DFT results

Within r²SCAN, CaCoBO4 in Ccc2 is found to have a magnetic moment of 0.00 μB/atom.
orthorhombic CuIrMo2 in Pmm2, #25 was studied in LDA, where its formation energy equals -0.06 eV/atom.
monoclinic Ta2WTi in C2/c, #15 was studied in PET-OMAD-S (machine-learned potential), where its shear modulus (Hill average) equals 29.99 GPa, its Young's modulus (Hill average) equals 85.18 GPa, its highest zone-centre vibration of the computed cell equals 237.2 cm⁻¹ and its energy relative to the C2/m order with 44% unlike pairs equals -0.171 meV/atom.
Within vdW-DF-cx, HfTa3C4 in Pm-3m (remark: without LO-TO splitting) is found to have a highest zone-center phonon of 671 cm-1.
orthorhombic PbSi3C4 in Amm2, #38 was studied in revPBE+D3(BJ), where its calculated smallest direct gap equals 1.219 eV.
Within PBE, Ag2PbO2 in C2/c (-2% uniaxial strain along [100]) is found to have an energy relative to the unstrained cell of 0.954 meV/atom and a uniaxial stress, positive in tension of -0.750 GPa.
Within PET-MAD-S 1.6 (machine-learned potential), tetragonal ordered GaTe0.5Se0.5 in P4/mbm, #127 is found to have a formation energy of -0.36 eV/atom.
Co3Ge2Se2 in R-3m (+2.4% uniaxial strain along [0001], other dimensions held) was studied in PET-OMat-S (machine-learned potential), where its energy relative to the unstrained cell equals 3.831 meV/atom and its uniaxial stress, positive in tension equals 3.256 GPa.
Within PBE, trigonal GaBBi2 in P3m1, #156 (under biaxial strain of -0.8% in the (0001) plane) is found to have a strain normal to the (0001) plane of 0.466 %.
trigonal AlScYN3 in P3m1, #156 (-1.2% [1-100] uniaxial strain) was studied in PET-OMAD-S (machine-learned potential) (remark: without LO-TO splitting), where its highest zone-center phonon equals 678 cm-1.
orthorhombic AlOCl (aluminum oxide chloride) in Pmmn, #59 was studied in SCAN (remark: doubtful), where its hole mass (harmonic mean over directions) equals 1.793 m_e.
Within PBE, orthorhombic ReTa in Cmmm, #65 is found to have a density of states within about 0.2 eV of the Fermi level of 0.519 states/eV per atom and a mean Fermi velocity of 6.725 10⁵ m/s.